formula & case & functional & remark & result \\
\hline
substitutional N at the Zr site 4.3 Å below the Si-terminated ZrSi$_2$(021) surface & axes c < a < b, N relaxes off the site & r2SCAN+rVV10 on rescaled rev-vdW-DF2 geometries & the same calculation in rev-vdW-DF2 missed its lab check on pure metals & substitutional incorporation energy (N source: gaseous NH$_3$ minus 3/2 H$_2$, Zr sink: crystalline Zr) 4.29 eV; E$_{seg}$ (vs. equivalent site 4.6 Å deep, negative when this site is preferred) -0.47 eV \\
Ge in place of one Si atom 1.5 Å below the Si-terminated CoSi2(111) surface & - & r2SCAN+rVV10 on rescaled rev-vdW-DF2 geometries & the same calculation in rev-vdW-DF2 missed its lab check on pure metals; the thin clean slab is slightly more stable with its upper planes slid & E$_{sub}$ (Ge replacing Si, solid Ge and Si as references) 0.77 eV; E$_{seg}$ (vs. equivalent site 6.1 Å deep, negative when this site is preferred) 0.04 eV \\
Pt(111) with one Pt atom 2.3 Å below the surface replaced by Cl & - & RPBE on rescaled rev-vdW-DF2 geometries & the same calculation in rev-vdW-DF2 missed its lab check on pure metals & incorporation energy of Cl in place of Pt (Cl supplied by gaseous HCl minus ½ H$_2$, displaced atom going to crystalline Pt) 3.60 eV; E$_{seg}$ (vs. equivalent site 4.6 Å deep, negative when this site is preferred) -0.22 eV \\
substitutional Sn at the Nb site 3.3 Å below the Si-terminated NbSi$_2$(10-12) surface & - & RPBE on rescaled rev-vdW-DF2 geometries & the same calculation in rev-vdW-DF2 missed its lab check on pure metals; metastable, as a structure with a displaced host atom lies lower & ΔE$_{sub}$ for host + α-Sn(s) → Sn-substituted host + Nb(s) 4.19 eV; E$_{seg}$ (vs. equivalent site 4.1 Å deep, negative when this site is preferred) -0.41 eV \\
one C atom filling a single Ti vacancy 1.1 Å beneath the Si/Ti-terminated (0001) facet of Ti$_5$Si$_3$ & carbon relaxes away from the ideal site & r2SCAN+rVV10 on rescaled rev-vdW-DF2 geometries & the same calculation in rev-vdW-DF2 missed its lab check on pure metals; the slab may have a lower magnetic state & formation energy of substitutional C at the Ti site with respect to CH$_4$(g) − 2 H$_2$(g) and Ti(s) 5.60 eV; E$_{seg}$ (vs. equivalent site 3.8 Å deep, negative when this site is preferred) 0.10 eV \\
W(110) with one W atom 2.2 Å below the surface replaced by Pt & - & RPBE on rescaled rev-vdW-DF2 geometries & the same calculation in rev-vdW-DF2 missed its lab check on pure metals & E$_{sub}$ (Pt replacing W, solid Pt and W as references) 0.84 eV; E$_{seg}$ (vs. equivalent site 4.4 Å deep, negative when this site is preferred) -0.03 eV \\
In in place of one Al atom 2.5 Å below the Al/Sc-terminated Al3Sc(111) surface & - & BEEF-vdW on rescaled rev-vdW-DF2 geometries & the same calculation in rev-vdW-DF2 missed its lab check on pure metals & substitutional incorporation energy (In source: gaseous InH$_3$ minus 3/2 H$_2$, Al sink: crystalline Al) -1.48 eV; E$_{seg}$ (vs. equivalent site 4.9 Å deep, negative when this site is preferred) -0.05 eV \\
Si-terminated C54-TiSi$_2$(111) with one Ti atom 4.7 Å below the surface replaced by Ta & indices refer to a cell with a < b < c & RPBE on rescaled rev-vdW-DF2 geometries & the same calculation in rev-vdW-DF2 missed its lab check on pure metals; the clean surface is partly reconstructed & E$_{sub}$ (Ta replacing Ti, solid Ta and Ti as references) 0.24 eV \\